When the bound He–vacancy pair, with the vacancy on the Al site, in Al1 Ti1 (P4/mmm) is calculated with PBEsol on rescaled r²SCAN geometries (remark: not checked against measurements; run without spin, though r2SCAN would give the crystal moments), the base-10 logarithm of the number of vacancies per host atom needed to bind half of the helium atoms at 100 °C is -30.0, the base-10 logarithm of the number of vacancies per host atom needed to bind half of the helium atoms at 400 °C is -17.1 and the base-10 logarithm of the number of vacancies per host atom needed to bind half of the helium atoms at 800 °C is -11.2.
When the bound He–vacancy pair, with the vacancy on the Rh site, in Rh1 Si1 (Pnma) is calculated with r²SCAN+rVV10 on rescaled r²SCAN geometries (remark: not checked against measurements), the base-10 logarithm of the number of vacancies per host atom needed to bind half of the helium atoms at 100 °C is -31.1, the base-10 logarithm of the number of vacancies per host atom needed to bind half of the helium atoms at 400 °C is -17.5 and the base-10 logarithm of the number of vacancies per host atom needed to bind half of the helium atoms at 800 °C is -11.2.